First-principles data

Ru(0001)-(2×2) with 0.25 ML of O in hcp sites, surface Ru atom (bonded to H and 9 Ru, and to Si of the adsorbate; 1.2 Å below the adsorbate-free surface's top heavy atom) beside intact adsorbed SiH2, θ = 0.99 nm⁻²
functional: RPBE ΔSCF on r2SCAN+rVV10 geometries
remark: its lab check passed, but had no case like this; a bond of the surface opens
Ru 3d5/2 binding energy (referenced to the Fermi level, calibrated to one measured line): 279.75 eV
ruthenium 3d5/2 core-electron binding energy shift (ΔCEBE) from the same level in the substrate: -0.25 eV